* Hf4SiC2S in #187: HSE volume 15 Å³ per atom